Computed values

Task: estimate the r2SCAN result for CuMn4GaS8 (#216).
Answer: compression modulus 84 GPa

Task: estimate the r²SCAN+rVV10 result for Pr3CuN3 (#123).
Answer: compression modulus 132 GPa

Task: estimate the PBEsol result for MgTi3 (#194).
Answer: compression modulus 92 GPa

Task: estimate the r2SCAN result for BaZrTe3 (Pnma).
Answer: compression modulus 35 GPa

Task: estimate the r2SCAN result for Ni2HfSb (#194).
Answer: compression modulus 165 GPa

Q: What does r2SCAN give for Zr2GeTe (#194)?
A: The compression modulus is 86 GPa.

Q: What does r2SCAN give for BaAuSn (#44)?
A: The compression modulus is 47 GPa.

Task: estimate the r2SCAN result for Sr2YSbO6 (#225).
Answer: compression modulus 147 GPa

Task: estimate the r2SCAN result for ErPtGe (#62).
Answer: compression modulus 138 GPa

Q: What does r²SCAN+rVV10 give for pilsenite (Bi4Te3)?
A: The compression modulus is 37 GPa.

Q: What does r2SCAN give for InB3O6 (#29)?
A: The compression modulus is 146 GPa.

Q: What does r²SCAN+rVV10 give for Na2Ge(OH)6 (#148)?
A: The compression modulus is 40 GPa.

Q: What does r2SCAN give for Ti2NbCo3 (#74)?
A: The compression modulus is 172 GPa.

Q: What does r2SCAN give for Ho2Co12Si7 (P-6)?
A: The compression modulus is 178 GPa.

Q: What does r2SCAN give for CdGaSbS (R3m)?
A: The compression modulus is 55 GPa.

Q: What does r²SCAN+rVV10 give for MgAu2 (#63)?
A: The compression modulus is 118 GPa.

Q: What does r2SCAN give for RbNa2AsO4 (I-42m)?
A: The compression modulus is 47 GPa.

Task: estimate the r2SCAN result for MnCo3Ga4 (#123).
Answer: compression modulus 146 GPa

Q: What does r2SCAN give for ZnGaPS (#160)?
A: The compression modulus is 82 GPa.

Task: estimate the r²SCAN+U result for SrCu(SO3)2 (#15).
Answer: compression modulus 54 GPa

Q: What does r²SCAN+rVV10 give for Cs2SmF5 (#62)?
A: The compression modulus is 40 GPa.

Q: What does r2SCAN give for Ca5Sb2Te2 (#12)?
A: The compression modulus is 29 GPa.

Task: estimate the LDA result for CoRu3 (P63/mmc).
Answer: compression modulus 354 GPa

Q: What does r2SCAN give for MgCrO4 (Cmcm)?
A: The compression modulus is 72 GPa.